Simulation summary

Calculations on RhCu3Al6 (No. 156) with mBEEF yield an E_form of -0.5 eV per atom.